Computed values

DFT-r2SCAN predicts that an O atom (neighbours Zn at 1.85 Å (which has 4 O), Zn at 1.98 Å (4 O), Zn at 2.00 Å (4 O), In at 2.26 Å (6 O); 2.45 Å from the defect) at interstitial H (charge 0; as H on metal; nearest metals Zn at 1.8 Å, Zn at 2.4 Å, Ga at 2.4 Å, In at 2.5 Å and In at 2.9 Å) in a-InGaZnO4 (remark: a learned potential made the glass; this form is never the stable one in HSE06) has an isotropic ¹⁷O hyperfine constant a_iso of -26.0 MHz, a principal ¹⁷O hyperfine coupling constant of smallest magnitude of -10.1 MHz, an intermediate-magnitude principal component of the oxygen-17 hyperfine interaction of -10.1 MHz and an oxygen-17 principal hyperfine parameter A of largest magnitude of -57.6 MHz.
r2SCAN+rVV10//rev-vdW-DF2 predicts that the elementary step CH3CO* → CH3C* + O* at the Al/Co-terminated (110) surface of CoAl (remark: the same calculation in rev-vdW-DF2 missed its lab check; the slab's lower magnetic state isn't used) has an activation energy from the adsorbed reactant of 0.51 eV.
PBE0-D3(BJ) gives the gas-phase reaction Si(NMe2)3(OEt) → Si(NMe2)3(OH) + C2H4 a magnitude of the imaginary frequency at the transition state of 1950 1/cm, an interatomic distance between carbon and hydrogen in the transition state, for the bond that breaks of 1.369 Å, an interatomic distance between oxygen and carbon in the transition state, for the bond that breaks of 1.927 Å and a r‡(O···H), forming of 1.289 Å.
HSE06-D3(BJ)//r2SCAN+rVV10 gives the reaction Si(OH)(OtBu)3 → C12H27O4Si* + H* (by O-H scission, opening one of the surface's Si-O bonds; Si(OH)(OtBu)3 = tris(tert-butoxy)(hydroxy)silane) on SiOCH, modeled as methylated amorphous SiO2 with 2.8 Si-CH3 and 1.4 OH per nm² (1.45 nm² cell) (remark: r2SCAN+rVV10 missed its lab check on barriers; a lower path may exist; one patch of a glass that a learned potential made; the slab may have a lower form) an activation barrier from the adsorbed state of 1.56 eV and an apparent barrier (transition state vs. separated reactants) of 0.37 eV.
HISS predicts that F_O in amorphous In-Ga oxide (In:Ga = 3:1) (at an O site originally bonded to Ga at 1.95 Å, In at 2.14 Å, In at 2.26 Å, In at 2.45 Å) (remark: a learned potential made the glass; not checked against measurements; one site in one model; includes a lasting rearrangement of the glass) has a (+/−) defect level below the bottom of the conduction band of -1.44 eV.
rev-vdW-DF2 predicts that the Pd2 Si1 (20-21) surface in P-62m, No. 189 (outer planes as cut: Pd/Si/Pd/Pd2Si at depths of 0.0/0.1/0.4/0.5 Å) (remark: not checked against measurements) has a surface energy γ (at mid-range chemical potentials) of 1.62 J m⁻², a surface energy γ (Si-poor limit) of 1.66 J m⁻² and a surface energy γ (Si-rich limit) of 1.57 J m⁻².
CCSD(T)//ωB97X-D3(BJ) gives the gas-phase dissociative ionization e⁻ + IrHF2 → IrF2 + H⁺ + 2 e⁻ (remark: not checked against measurements) an Eth (thermochemical, 0 K) of 16.43 eV.
B2GP-PLYP-D3(BJ)//ωB97X-D3(BJ) predicts that CoCl2⁺ formation from gas-phase CoFCl2 (e⁻ + CoFCl2 → CoCl2⁺ + F + 2e⁻) (remark: not checked against measurements) has an Eth (thermochemical, 0 K) of 13.25 eV.
DFT-r2SCAN gives the Σ21 (541)[-111] symmetric tilt grain boundary in CsCl-type RuAl a maximum interstitial hole radius (hole center to nearest nucleus) of 2.08 Å.
ωB97M-V//ωB97X-D3(BJ) predicts that gaseous OsS (name: osmium monosulfide) (remark: a ground state's spin is unsure) has an energy of the relaxed cation relative to the cation at the neutral geometry of 0.00 eV.
LAK on r2SCAN geometries predicts that an O atom (bonded to 3 In; 2.76 Å from the defect) at interstitial H (charge -1; as H on metal; nearest metals In at 1.9 Å, In at 2.0 Å, In at 2.9 Å, In at 3.1 Å and In at 3.1 Å) in a-In2O3 (remark: such values missed their lab check; a learned potential made the glass; usually not the lowest form at this charge) has an oxygen-17 quadrupolar coupling C_Q of 4.79 MHz.
LAK on r2SCAN geometries predicts that an H atom (neighbours Zn at 1.60 Å (which has 3 O), Zn at 1.64 Å (2 O); nearest O at 2.41 and 2.91 Å) at interstitial H (charge -1; as H on metal; nearest metals Zn at 1.6 Å, Zn at 1.6 Å, Zn at 2.6 Å, Zn at 2.8 Å and Zn at 3.5 Å) in amorphous Ga-Zn mixed oxide with a molar Ga-to-Zn ratio of 1:2 (remark: such values missed their lab check, which had only other elements; a learned potential made the glass; usually not the lowest form at this charge; includes a lasting rearrangement of the glass) has a ²H quadrupole coupling C_Q (eQV_zz/h) of 0.059 MHz and an electric field gradient asymmetry parameter of 0.89.
r2SCAN ΔSCF on r2SCAN+rVV10 geometries predicts that a Si atom (in Cl2HSi; bonded to H and 2 Cl, and to O of the surface) of reacted SiHCl3 (split into Cl2HSi (on Al and O) and Cl (on Al)) on clean α-Al2O3(0001) surface (coverage 0.73 per nm²) (remark: its lab check passed, but had no case like this; other products may be lower) has a Si 2p3/2 binding energy (referenced to the vacuum level of the adsorbate-free surface, calibrated to one measured line) of 108.48 eV.
RPBE//rev-vdW-DF2 predicts that the splitting of SiF3N(CH3)2* into N(CH3)2* and SiF3* on the NiSi2(111) surface with silicon as the outermost layer has an Ea,app (from the gas-phase reactant) of 1.40 eV.
PBE0-D3(BJ)//ωB97X-D3(BJ) gives the gas-phase dissociation GeHEt2 → GeHEt + C2H5 (remark: not checked against measurements) a ΔE_diss(0 K) of 2.00 eV.
r2SCAN + harmonic transition-state theory gives an ordinary In-O bond in the near-interface region of a-SiO2 on a-InGaZnO4, model 2 (0.2 Å into the amorphous SiO2 from interface 2, total charge 0, reaction: In-O + H2O → In-OH + H-O) (remark: one path at one site in one model; the bonds that change differ from those named; only H's modes are counted, with one too many at the saddle; no tunnelling; not checked against measurements) a ratio of reverse rate constants for H and D, kr(H)/kr(D), at 125 °C of 1.2 and a ratio of reverse rate constants for H and D, kr(H)/kr(D), at 400 °C of 1.1.
HSE06 on r2SCAN geometries predicts that Si3Ge in the P-4m2 structure with 3.12% substitution of Ge by P (dopant density 3.8×10²⁰ cm⁻³) (ordered alloy, periodic array of neutral dopants, at the undoped r2SCAN lattice, no spin-orbit coupling) (remark: this method missed its lab check) has a calculated ΔEg on doping (host-like band edges) of -0.056 eV.
r2SCAN+rVV10 predicts that one H2 molecule in borosilicate glass (Si30B8O72 model, Si:B = 15:4) (at one cell's lowest site, centred 2.95 Å from the nearest atom of the undisturbed glass, closest contact H to O 2.78 Å) (remark: not checked against measurements; the glass is a bond-switching model) has a gas insertion energy E_ins (w.r.t. the free gas, negative for binding) of -0.13 eV and a ZPE correction to E_sol of 0.05 eV.
r2SCAN+rVV10 predicts that a lone Fe atom on free-standing graphene with a triangular tetravacancy (central C and its three neighbours missing) singly H-terminated at its 6 rim sites (at the transition state for passing through) has a perpendicular distance from the mid-plane of the sheet of 0.54 Å, a Bader charge of Fe of 0.77 e, a site-projected moment of Fe (Hirshfeld scheme) of 1.81 μ_B, a total magnetisation of 2 μ_B, a nearest-neighbour Fe–H distance of 1.52 Å and a nearest-neighbour Fe–C distance of 1.83 Å.
PBE0-D3(BJ)/SMD//B3LYP-D4 predicts that Ge(GeH3)3-H oxidation at the Ge-H bond (Ge cluster model, oxidant: H2O2, solvent: water) (3 further explicit waters, etchant at 1 mol/L, one-step oxidation) (remark: this method missed its lab check; the change with temperature is unreliable; B3LYP-D4 and ωB97M-V disagree, so the saddle may be misplaced; ωB97M-V's barriers for Ge and SiGe are far above those from measured etch rates) has a lg(k/s⁻¹) per bond from Eyring theory at 80 °C and c(etchant) = 1 mol/L of -5.8.
harmonic transition-state theory on rev-vdW-DF2 gives the reaction Mo((CH3)3CN)2(N(CH3)2)2* → Mo(CH3C(CH2)(CH3)N)((CH3)3CN)(N(CH3)2)2* + H* on Mo(321) (remark: this method missed its lab check on barriers) a log10(k1/s⁻¹), forward step, T = 200 °C of 8.6, a log10(k1/s⁻¹), forward step, T = 300 °C of 9.3, a log10(k1/s⁻¹), forward step, T = 400 °C of 9.9, a log10 of the reverse reaction rate per site in s⁻¹ at unit coverages and 300 °C of -1.0 and a log10 of the reactive sticking coefficient at 300 °C of 0.0.
PBEsol ΔSCF on r2SCAN geometries gives the germanium-boron pair (Ge_Si–B_Si) in diamond cubic Si (charge -1, atom: B with 3 Si at 2.07 Å and 1 Ge at 2.15 Å, part of the defect) (remark: such values missed their lab check, which had only other elements; one k-point can split like atoms by about 0.3 eV) a B 1s BE shift referenced to the boron-on-silicon defect with charge -1 of 0.08 eV.
r2SCAN+rVV10 predicts that a short-circuited ZrN(111)/ZrO2(001)/ZrN(111) capacitor with a polar Pca2_1 film and Zr-terminated electrodes (8 cation planes thick, rock-salt ZrN strained to fit the film, abrupt single-domain model, polarization counted from cubic fluorite, at the interface that the polarization points away from) (remark: not checked against measurements; the electrode is strained by up to 6.2%) has a distance between the film's outermost cation plane and the first electrode plane of 2.96 Å, a buckling Δz of the first electrode plane of 0.16 Å, a Q_Bader/A of the electrode's nearer half of 5.73 e/nm², an avg. Bader charge, outermost film O of -1.41 e and a Δz_max of the film's O beyond its outermost cations of 1.62 Å.
r2SCAN+rVV10 gives polar orthorhombic ZrO2 (space group Pca2_1) with 12.5% of the cations replaced by Nb and 6.25% of the anions replaced by N (stress-free, one quasi-random Zr28Nb4O60N4 cell) a mean Nb charge state from Bader partitioning, positive for electron loss of 2.76 e, a mean Zr charge state from Bader partitioning, positive for electron loss of 2.68 e, a mean O charge state from Bader partitioning, positive for electron loss of -1.33 e and a mean N charge state from Bader partitioning, positive for electron loss of -1.54 e.